Computed values

Compound & Symmetry & Case & Method & Remark & Net magnetic moment [μB/atom] & measured \\
\hline
B2 NpAs & - & - & PBEsol+SOC & - & 1.78 & - \\
orthorhombic Co$_7$Ni$_5$ & Pmm2 & - & DFT-PBEsol & - & 1.22 & - \\
orthorhombic MnTe$_2$ & Cmce & - & DFT (LDA) & - & 0.74 & - \\
tetragonal SrMoFeP$_2$ & I-4m2 & moments aligned ↑↑↓ & hybrid DFT (HSE06) & - & 0.18 & - \\
MnNiSb2 & P-3m1 & - & AM05 & not the ground state & 0.91 & - \\
cubic TiAl$_3$N$_4$ & Pm-3m & with the lattice vectors of Al$_3$InN$_4$ & LDA (VWN) & - & 0.00 & - \\
LaFeO3 & R-3c & spins up-down-up-down & hybrid DFT (HSE06) & - & 0.00 & LaFeO3 (orthorhombic perovskite, Pnma): saturation moment per atom 0.0088 μB (single crystal, in a saturating field, weak ferromagnetic moment of canted antiferromagnet, bulk) \\
tetragonal LuFeC$_2$ & P4/nmm & - & hybrid DFT (HSE06) & - & 0.40 & - \\